Simulation summary

amorphous Te0.48Ge0.35As0.17 by r²SCAN+rVV10 (remark: a learned potential made the glass) → ρ 5.354 g/cm3, Young's modulus (Y) 25.6 GPa, average coordination number 2.87, average bond length 2.632 Å, ΔE_f 0.0680 eV atom⁻¹
amorphous Zn0.57Al0.32Sn0.11Ox by r²SCAN with HSE06's shift (remark: a learned potential made the glass) → n (λ = 633 nm) 1.874
amorphous B0.6Li0.25Si0.15Ox by r2SCAN (remark: a learned potential made the glass) → static dielectric constant ε_0 4.85
amorphous As44Se43.7Te12.3 by r²SCAN+D3 (remark: a learned potential made the glass) → formation energy E_f 0.0129 eV atom⁻¹